compound	space group	system	functional	result
Hf2 Se4 Ta1 Te2	P3m1	+0.5% uniaxial deformation along [11̄00]	rVV10	theoretical band gap 0.00 eV
Br2 Li5 N1	Immm	-	r2SCAN	lowest optical phonon at the zone centre (negative if imaginary) 81.93 cm⁻¹; mean electronic relative permittivity 3.451; long-wavelength refractive index (mean over directions) 1.858
Cl1 Cs1 Cu1 I1	Cmcm	-	BEEF-vdW	mean electron effective mass 0.32 m_e
Mg1 Se5 Zn4	I4̄m2	under biaxial strain of -4.5% in the (001) plane, other dimensions fixed	r2SCAN	energy relative to the unstrained cell 43.96 meV/atom; mean in-plane stress, positive in tension -7.372 GPa
VGa	Cmcm	-	PBEsol+DMFT	largest lasting moment of a d shell in the paramagnet 0.277 μB; largest instantaneous moment of a d shell 1.950 μB; mass enhancement of the quasiparticles 1.368
As1 N3 Zn2	Cmc2₁	-	LDA	formation energy -0.41 eV/atom
Co4 Hf1 V3	Im3̄m	-	HSE06	volume 13.4 Å³/atom
Al1 Cs1 Si1	P6̄m2	-	AM05	theoretical band gap 0.19 eV